Calculated properties

[r²SCAN+rVV10] amorphous Si3N4 with 4.3×10¹⁴ cm⁻² NH2 and 4.3×10¹⁴ cm⁻² NH, reaction N-H* + MoO2Cl2 → N-MoO2Cl* + HCl at a full inhibitor layer of benzenethiol (bound by PhSH + NH2* → C6H5S* + NH3; 3.4 per nm²), less one molecule per cell,, 1.16 nm² supercell (remark: one patch of a glass that a learned potential made; the slab has a lower form): reacting Mo-N distance at the transition state = 1.98 Å, reacting N-H distance at the transition state = 1.26 Å, reacting Mo-Cl distance at the transition state = 3.61 Å, reacting H-Cl distance at the transition state = 1.60 Å